Simulation summary

Compound, System, Theory, Result
the transition state of the gas-phase protolysis WO(CH3O)F3 + CH3OH → WO(CH3O)2F2 + HF, singlet path, ωB97X-D3(BJ), forming H–F bond length 1.16 Å; forming-bond H-F Mayer BO 0.49
initial complex formed between SiF₃OH and H₂O in the gas phase before protolytic cleavage to SiF₂(OH)₂ and HF, calculated as a singlet, ωB97X-D3(BJ), d(H–F) for the bond formed by the reaction 3.74 Å; Mayer bond order of the new H–F bond made by the reaction 0.00